DFT results

1. single Cu adatom at an W-substituted A-type step of Cu(111), with every second edge atom replaced by W: transition-state theory on PBEsol (remark: the same calculation in r2SCAN+rVV10 missed its lab check on barriers; the added element's arrangement is assumed; only a scale, as the barrier is under 3 kT) k_terrace per path for hopping (T = 250 °C) 2.1e+11 s⁻¹, k_terrace per path for hopping (T = 400 °C) 3.6e+11 s⁻¹